the gas-phase reaction YCp2(iPr) → YCp2 + iPr was studied in PBE0-D3(BJ) (remark: not checked against measurements), where its enthalpy of bond dissociation at 298 K equals 242.1 kJ/mol and its ΔS_rxn at 298 K and 1 bar equals 193 J/(mol K).
Within HSE06 on r²SCAN geometries, a Zn atom (bonded to 4 O at 1.94 to 2.10 Å) in amorphous InZnO_x (In/Zn = 1/1) (defect-free, quenched sample 3) (remark: such values missed their lab check; a learned potential made the glass; the sign means little, as η is near 1) is found to have a C_Q(⁶⁷Zn) of 24.4 MHz.
Within hybrid DFT (HSE06), a Ge dangling bond (backed by three Ge) with N in place of the Ge near the interface of Al2O3 on Ge(001) (0.5 Å into the Ge from interface 2, the lower (001) face of Ge against Al2O3) (remark: one site in one model; shallow levels aren't counted) is found to have a stable defect charge at E_F − E_V = 0, with E_V that of Ge of 0.00 e and an equilibrium defect charge for the Fermi level at E_C of Ge of -2 e.
Within r²SCAN ΔSCF on r²SCAN+rVV10 geometries, a C atom (bonded to 2 O and C) of intact adsorbed EtCOOH on TiN(100) (clean surface) (coverage 0.86 per nm²) (remark: not checked against measurements; at best metastable, as a reacted form is lower) is found to have a C 1s XPS chemical shift from C bound to 2 O and one C in gas-phase CH3CH2COOH, with the work function of the surface before adsorption added of -4.57 eV, an initial-state part of the C 1s shift (relative to C bonded to 2 O and C in gaseous EtCOOH, after adding the adsorbate-free surface's work function) of 0.38 eV and a final-state (screening) part of the C 1s shift (relative to C bonded to 2 O and C in gaseous EtCOOH, after adding the adsorbate-free surface's work function) of -4.95 eV.
CO2* → CO* + O* over Ir(111) with a CO precoverage of 5.8 per nm² (1.03 nm² cell) was studied in harmonic transition-state theory on RPBE//rev-vdW-DF2, where its decadic logarithm of the forward rate coefficient in s⁻¹ at 200 °C equals -4.1, its decadic logarithm of the forward rate coefficient in s⁻¹ at 300 °C equals -1.6, its decadic logarithm of the forward rate coefficient in s⁻¹ at 400 °C equals 0.2, its log10 of the reverse rate coefficient in s⁻¹ per surface site at 300 °C, for unit coverages of the reacting species equals 1.7 and its decadic logarithm of the reactive sticking coefficient at 300 °C in the absence of blocking by the layer equals -16.3.
Within DFT-PBEsol, an adsorbed copper cluster of 6 atoms on clean RuAl(110) (lowest flat-lying form) is found to have a shortest Cu-Cu distance in the cluster of 2.45 Å, a shortest bond length to surface Ru of 2.39 Å, a cluster charge by Bader (QTAIM) partitioning of -1.04 e, a cluster-projected net spin moment, Hirshfeld scheme of 0.0 μ_B and an adhesion energy of the cluster to the support, without cluster relaxation energy (positive = attractive) of 11.91 eV.
Within DFT (r2SCAN), an O atom (bonded to 1 Ga and 2 Zn; 2.59 Å from the defect) at an O vacancy (charge 0; the missing O was bonded to 1 In, 1 Ga and 2 Zn; nearest metals In at 1.5 Å, Ga at 1.8 Å, Zn at 1.8 Å, Zn at 2.8 Å and Ga at 3.7 Å) in a-In–Ga–Zn–O with cation ratio In:Ga:Zn = 2:1:1 (remark: such values missed their lab check; a learned potential made the glass) is found to have a ¹⁷O quadrupole coupling constant (C_Q) of 4.61 MHz and an electric-field-gradient (EFG) asymmetry η of 0.07.
Within DFT (r2SCAN), an H atom (neighbours Ga at 1.68 Å (which has 4 O), In at 2.05 Å (5 O); nearest O at 2.49 and 2.50 Å) at an O vacancy holding two H (charge +1; as two H on metals; the missing O was bonded to 2 In, 1 Ga and 1 Zn; nearest metals Ga at 2.1 Å, In at 2.2 Å, Zn at 2.3 Å, In at 2.5 Å and Zn at 3.2 Å) in amorphous InGaZnO4 (remark: a learned potential made the glass; the structure isn't a minimum in HSE06; this form is never the stable one in HSE06) is found to have a s-channel spin population in the atom's projector augmented-wave sphere of 0.001 electrons.
Within r²SCAN+rVV10, wurtzite Al0.83Sc0.17N doped with 2.08% In on the cation sites (stress-free, one quasi-random Al39Sc8InN48 cell) (remark: this method missed its lab check) is found to have a square of the thickness-mode electromechanical coupling factor k_t of 11.4 %.
PF2 adsorbed on Si-terminated MnP-type RhSi(011) (axes b < a < c) was studied in optB88-vdW//rev-vdW-DF2 (remark: the same calculation in rev-vdW-DF2 missed its lab check), where its formation energy E_f with respect to gaseous HF, PH3 and H2 equals -1.90 eV.
Within ωB97M-V//ωB97X-D3(BJ), the reaction BCl2(NCO)(g) + e⁻ → BCl2⁺(g) + NCO(g) + 2e⁻ (remark: not checked against measurements) is found to have a 0 K thermochemical limit for the reaction of 12.95 eV.
Within rev-vdW-DF2, Ti(N(CH3)2)3Cp adsorbed on Si-terminated C49-TiSi2(021) (axes a < c < b) (remark: this method missed its lab check on binding energies) is found to have a ΔG of adsorption at 200 °C and a pressure of 10 Pa, harmonic adsorbate model of 0.47 eV, a ΔG of adsorption at 300 °C and a pressure of 10 Pa, harmonic adsorbate model of 0.80 eV and a ΔG of adsorption at 400 °C and a pressure of 10 Pa, harmonic adsorbate model of 1.14 eV.
Si(100)-(2×1) with one OH and one H on each dimer (OH all on the same side of the row) and adsorbed SiH2 (coverage 0.85 per nm², reacted: SiOH3 (with OH from the surface, on Si)) was studied in RPBE-D3//r²SCAN+rVV10 (remark: not checked against measurements; other products may be lower), where its ΔE_ads, reactive, from the gas phase (exothermic < 0) equals -2.95 eV.
the gas-phase reaction AlMeCl2(PH3) → AlMeCl2 + PH3 was studied in CCSD(T)//PBE0-D3(BJ), where its enthalpy of bond dissociation at 298 K equals 57.9 kJ/mol.
An In atom (neighbours O at 2.09, 2.12, 2.13, 2.21, 2.23 and 2.46 Å; nearest metal Zn at 2.88 Å; 5.36 Å from the defect) at an O vacancy holding one H (charge 0; as H on metal; the missing O was bonded to 2 In and 1 Ga; nearest metals Ga at 1.6 Å, In at 1.8 Å, In at 3.2 Å, Ga at 3.2 Å and Zn at 3.5 Å) in a-In–Ga–Zn–O with cation ratio In:Ga:Zn = 2:1:2 was studied in HSE06 on r²SCAN geometries (remark: a learned potential made the glass; this form is never the stable one in HSE06), where its s-channel spin population in the atom's projector augmented-wave sphere equals 0.002 electrons, its spin-up minus spin-down p occupancy of the atom's PAW sphere equals 0.001 electrons and its d-orbital spin population in the atom's PAW sphere equals 0.001 electrons.
Within DFT (r2SCAN), a Ga atom (bonded to 4 O; 2.39 Å from the defect) at interstitial H (charge -1; as a hydroxyl; nearest metals Ga at 2.4 Å, Ga at 2.5 Å, Ga at 2.5 Å, Ga at 2.7 Å and In at 3.3 Å) in a-In–Ga–Zn–O with cation ratio In:Ga:Zn = 1:3:2 (remark: such values missed their lab check; a learned potential made the glass; it may ionize in a larger cell; metals trap two of the electrons, and in HSE06 such forms are almost never as stable as charge +1; the sign means little, as η is near 1) is found to have a ⁷¹Ga quadrupolar coupling constant C_Q of 15.8 MHz and an electric-field-gradient (EFG) asymmetry η of 0.98.
The reaction SiH(NMe2)3 → Si(NMe2)3* + H* (SiH(NMe2)3 = tris(dimethylamino)silane) at a full inhibitor layer of aniline (bound by aniline → C6H6N* + ½ H2; 2.0 per nm²) on W (110), bare (1.48 nm² cell) was studied in r²SCAN+rVV10, where its Si–H distance of the forming or breaking bond in the activated complex equals 1.72 Å, its Si–W distance of the forming or breaking bond in the activated complex equals 3.18 Å and its H–W distance of the forming or breaking bond in the activated complex equals 2.56 Å.
gaseous MoF6 (name: molybdenum hexafluoride) was studied in ωB97X-D3(BJ), where its Mo–F distance (center to ligand) equals 1.817 Å, its smallest fluorine–molybdenum–fluorine angle equals 90 ° and its θ_max(F–Mo–F) equals 180 °.
Within r²SCAN ΔSCF on r²SCAN+rVV10 geometries, a C atom (in C4H4S; bonded to H and C, and to 2 Rh of the surface) of reacted thiophene (rearranged) on bare Rh(111) (coverage 1.01 per nm²) (remark: its lab check passed, but had no case like this; other products may be lower) is found to have a binding energy of the C 1s photoemission line (zero at the Fermi level, calibrated using one measured line) of 283.49 eV.
the Σ21 (111) twist grain boundary in diamond-cubic C was studied in DFT-PBEsol (remark: not checked against measurements; the cut leaves faces that lie above the crystal's plain ones), where its W_sep (work of separation) equals 7.95 J/m2.
Within hybrid DFT (HSE06), Nb2C (diniobium carbide) (Pnma) (r2SCAN structure, axes b < c < a) is found to have a ballistic-limit conductance per cross-sectional area, current crossing the (001) plane of 0.215 ×10¹⁵ S/m², a ballistic-limit conductance per cross-sectional area, current crossing the (100) plane of 0.172 ×10¹⁵ S/m², a ballistic-limit conductance per cross-sectional area, current crossing the (010) plane of 0.171 ×10¹⁵ S/m², a ballistic-limit conductance per cross-sectional area, current crossing the (110) plane of 0.173 ×10¹⁵ S/m², a ballistic-limit conductance per cross-sectional area, current crossing the (101) plane of 0.211 ×10¹⁵ S/m² and a ballistic-limit conductance per cross-sectional area, current crossing the (011) plane of 0.186 ×10¹⁵ S/m².
the gas-phase dissociative ionization e⁻ + Ta(NtBu)Br3 → TaBr3 + NtBu⁺ (rearranged) + 2 e⁻ was studied in r²SCAN-D4//ωB97X-D3(BJ) (remark: not checked against measurements; a ground state's spin is unsure), where its 0 K thermochemical limit for the reaction equals 12.17 eV.
Within RPBE on rescaled r²SCAN geometries, a freestanding (111) thin film (t = 0.69 nm) of Al (aluminum) (Fm-3m) (3 atomic layers, with 7.3 H atoms/nm² adsorbed in an ordered layer on the top face) (remark: not checked against measurements) is found to have an adsorption energy per H atom relative to ½ H2 (negative = bound, no ZPE) of 0.41 eV.
Within DD-RSH-CAM, Na_Si in 4H-silicon carbide (on the 2a site with 4 C neighbours at a mean 1.88 Å) is found to have a transition level ε(+/0) measured from the VBM of 0.63 eV, a transition level ε(+/0) measured down from the CBM of 2.70 eV, a transition level ε(0/-) measured from the VBM of 1.63 eV, a transition level ε(0/-) measured down from the CBM of 1.70 eV, a transition level ε(-/2-) measured from the VBM of 1.98 eV and a transition level ε(-/2-) measured down from the CBM of 1.36 eV.